{"compound": "Cs₃KV₄N₈", "space_group": "P-4m2", "method": "WC", "effective mass of electrons [mₑ]": 0.20}
{"compound": "In₃Ga₂AlN₆", "space_group": "P2", "system": "substitutional C impurity at the N site (C_N) (next to 2 Ga and 2 In), 1/12 substitution", "method": "HSE06", "remark": "doubtful: it includes the strain energy of another functional's geometry", "substitution energy [eV]": 3.60}